First-principles data

* clean Mo(110) surface, surface Mo atom (bonded to H and 10 Mo; level with the adsorbate-free surface's top heavy atom; one of 2 alike) beside the adsorbed product of the step Ti(NMe2)3* → Ti(NMe2)2* + NMe2* (earlier: Ti(NMe2)4 dissociates at its bond to NMe2), adsorbed at a surface density of 0.89 × 10¹⁴ per cm²: r²SCAN on r²SCAN+rVV10 geometries (remark: the product may have lower forms) Q_Bader of Mo (ground state) 0.00 e, Bader charge on core-ionised Mo, counting the hole's positive charge -0.43 e